The Al_Zr–C_O pair in baddeleyite (zirconium(IV) oxide) (charge +2, spin 1/2, on the O site with 3 Zr at a mean 2.09 Å, about C1 symmetry, nucleus: Zr with 6 O at 2.02 to 2.29 Å and 1 C at 2.63 Å, 2.63 Å from the atom with the most spin) was studied in HSE06 (remark: the isotropic part is numerically unsure by about 3 MHz; the isotropic part lacks core polarization), where its isotropic ⁹¹Zr hyperfine coupling a equals 9.07 MHz.
Within DD-PBE0 on HSE06 geometries, the F_O–Ti_Hf pair in hafnium zirconate (HfZrO4) [Pc] (polar orthorhombic phase, Hf and Zr in alternate (001) planes, charge -1, spin 1, on the O site with 2 Hf and 1 Zr at a mean 2.11 Å, about C1 symmetry, nucleus: Zr with 7 O at 2.05 to 2.26 Å, 3.89 Å from the atom with the most spin) (remark: hardly checked against measurements for such a metal; the isotropic part is numerically unsure by about 3 MHz; the isotropic part lacks core polarization) is found to have an isotropic ⁹¹Zr hyperfine coupling a of -0.93 MHz.